Compound, Symmetry, System, Theory, Remark, Result
interstitial H in amorphous Ga-Zn oxide (Ga:Zn = 1:1), -, 162-atom sample no. 1, DD-PBE0, a learned potential made the glass; not checked against measurements, Ec − E(+1/-1) between the ground-state sites of the two charge states (q = -1: hydride only) 0.41 eV; EC − ε(+1/-1) with each charge state at its lowest-energy site 0.41 eV
single gas-phase pair of neutral Pd and Te atoms, -, "lowest-energy electronic solution found, classical scattering integral over the repulsive part of the pair potential, energy as ECM", scalar-relativistic LDA, not checked against measurements, momentum-transport cross section for collisions at 100 eV 5.27 Å²; momentum-transport cross section for collisions at 300 eV 3.49 Å²; momentum-transport cross section for collisions at 1000 eV 1.97 Å²; momentum-transport cross section for collisions at 3000 eV 1.08 Å²
Si(100)-(2×1) with a monolayer of hydrogen (one H on every dimerized Si), -, "reaction Si-H* + GaEt3 → Si-GaEt2* + C2H6 (ligand exchange on a hydrogen-ended surface), lateral cell size 1.18 nm²", HSE06-D3(BJ)//r2SCAN+rVV10, "its k-points omit Γ, so the gap may be too wide", "lowest unoccupied eigenvalue of the final-state slab (E_vac = 0, any gas-phase product removed) -3.10 eV"
free-standing (110) slab of tetragonal (P42/nmc) HfO₂ with 6 cation layers, -, "Miller indices referred to a 3.6 × 3.6 × 5.2 Å cell, 4 H₂O adsorbed per 26 Å² surface cell on each side", HSE06 on r2SCAN+rVV10 geometries, the same calculation in r2SCAN+rVV10 missed its lab check; the bare film was held to its symmetry, E_ads per H₂O on the clean slab (negative if exothermic) -1.082 eV
the reaction cyclo[CCCHCHCHCH]* → CCHCHCHCHC* on Ru/Si-terminated CsCl-type RuSi(110), -, -, rev-vdW-DF2, not checked against measurements, "surface reaction energy ΔE, each adsorbate in its own cell 0.52 eV"
"SrTiO₃ (perovskite, 8 f.u. cell, 2 Hf in place of Ti)", -, "one quasi-random cell, stress-free, space group Cc, pseudocubic axes a ≤ b ≤ c, single domain at 0 K and fixed strain", r2SCAN+rVV10 with PBEsol's Born charges and ε∞, "this method missed its lab check; functionals give different space groups; seems to include a switch that may be irreversible; the cell is polar, so this may be a frozen ferroelectric's response; omits the quantum motion that keeps real SrTiO3 non-polar", "b-axis large-signal dielectric constant κ for a ±1 MV/cm field swing 150; b-axis induced polarization at E = 1 MV/cm (stiffer bias polarity) 9.25 μC/cm²; b-axis energy storage density (ESD) at 1 MV/cm in the stiffer sense 3.57 J/cm³; induced dipole moment per unit volume at 1 MV/cm along the dielectrically softer sense of b 17.16 μC/cm²; stored energy density ∫E dP from 0 to 1 MV/cm along b, on the softer side of the P–E curve 3.79 J/cm³"
a-Si₃N₄ with an areal density of 4.3 per nm² for NH₂ and 4.3 per nm² for NH, -, "HfCl4 adsorbed on a full inhibitor layer of 2,2,6,6-tetramethyl-3,5-heptanedione (enol) (bound by Hthd + NH2* → C11H19O2* + NH3; 1.7 per nm²), less one molecule per cell,, slab cell with a surface area of 1.16 nm²", HSE06-D3(BJ)//r2SCAN+rVV10, not checked against measurements; one patch of a glass that a learned potential made; the reference layer relaxed to a lower form; the slab has a lower form, "adsorption energy of the intact molecule, negative when bound -2.22 eV"
amorphous In-Ga-Zn oxide (In:Ga:Zn = 3:2:1), -, "36 In atoms, defect-free, quenched sample 1", r2SCAN with semicore states, "such values missed their lab check, which had only other elements; a learned potential made the glass", average magnitude of the ¹¹⁵In quadrupole coupling constant C_Q over all In atoms 225 MHz; mean indium-115 quadrupolar coupling magnitude C_Q for the 17 atoms with 5 oxygen nearest neighbours 255 MHz; mean indium-115 quadrupolar coupling magnitude C_Q for the 19 atoms with 6 oxygen nearest neighbours 198 MHz
reaction Ti(N(CH3)2)3Cp(g) + 3 Al(CH3)3(g) → Al3Ti(s) + 3 CH3NCH2(g) + 7 C2H4(g) + 7/2 H2(g), -, -, ωB97M(2) with measured sublimation enthalpies and rev-vdW-DF2's formation energy of the solid, the same calculation in ωB97M-V missed its lab check, reaction enthalpy at 298 K 8.47 eV
dissociation of adsorbed ZnF₂ into adsorbed ZnF and F on Ir(111), -, -, rev-vdW-DF2, this method missed its lab check, activation barrier relative to the adsorbed reactant 0.15 eV; transition-state energy relative to the gas-phase reactant -1.20 eV
cubic carbon, Fd3̄m, "fluorine at a substitutional site (F_C), charge -2, spin 1/2, about Cs symmetry, nucleus: C with 4 C at 1.53 to 1.55 Å, 3.7 Å from the atom with the most spin", PBEsol on HSE06 geometries, -, A_iso(¹³C) 14.8 MHz; dipolar ¹³C hyperfine coupling constant T (A∥ = a_iso + 2T) 0.78 MHz; site spin magnetisation (Voronoi-cell integration) 0.007 electrons
rutile TiO₂ with 2 Ti replaced by Bi and 1 oxygen vacancy in a supercell of 12 formula units, -, "lowest-energy configuration found, relaxed to zero stress, space group P1, ideal rutile axes with a ≤ b, single domain at 0 K and constant strain", LDA, "the same calculation in r2SCAN+rVV10 missed its lab check; the rutile cell is partly reconstructed; the rutile cell can't hold a distortion that may lower it; functionals disagree on whether it's polar; the cell is polar, so this may be a frozen ferroelectric's response; undoped rutile TiO2 comes out much too soft", avg. static dielectric constant κ 50.2; static εr (E ∥ a) 50.1; static dielectric tensor component εbb 52.9; static permittivity εc 47.7
ScAl, Pm-3m, "F trapped at a vacancy of Al, F next to 1 Al and 4 Sc, including the vacancy's formation, F taken from HF with release of H2, removed Al referred to the pure element", r²SCAN, not checked against measurements, heat of solution without zero-point correction -0.23 eV; ZPE-corrected solution energy -0.30 eV
melt-quenched TaN film of about 5 Å thickness between two fcc Cu(111) crystals, -, "most stable of 3 small sampled cells, bottom-to-top order, close-packed rows aligned, the two electrodes aligned", r²SCAN, a learned potential made the glass; the film has reacted with the leads, average Bader charge per Ta atom in the interlayer 1.75 e; average Bader charge per N atom in the interlayer -1.63 e
a-In–Ga–Zn–O with cation ratio In:Ga:Zn = 2:1:2, -, "Zn atom (bonded to 4 O; 3.66 Å from the defect) at an O vacancy (charge 0; the missing O was bonded to 2 In and 2 Zn; nearest metals Zn at 1.6 Å, Zn at 1.7 Å, In at 1.9 Å, In at 2.6 Å and Ga at 3.4 Å)", HSE06 on r2SCAN geometries, "such values missed their lab check; a learned potential made the glass; the sign means little, as η is near 1", zinc-67 quadrupolar coupling C_Q -27.5 MHz
"gas-phase dissociation Ru(PhEt)(C4H6) → Ru(PhEt) + 1,3-C4H6", -, "PhEt: ethylbenzene, ligand: butadiene", r2SCAN-D4//ωB97X-D3(BJ), not checked against measurements, "bond strength (BDE, 0 K) 3.69 eV"